First-principles data

Q: What does HSE06 hybrid DFT give for the V_{O} defect in A-La2O3 (charge -2, spin 1, on the O site with 4 La at a mean 2.39 Å, about C3v symmetry, nucleus: La with 6 O at 2.37 to 2.85 Å, 3.75 Å from the atom with the most spin, mean of 3 alike) (remark: hardly checked against measurements for such a metal; the orbital term is left out, and may be large; the isotropic part lacks core polarization)?
A: The principal ¹³⁹La hyperfine value (smallest in size) is 13.2 MHz, the principal ¹³⁹La hyperfine value (middle in size) is 29.2 MHz and the principal ¹³⁹La hyperfine value (largest in size) is 38.8 MHz.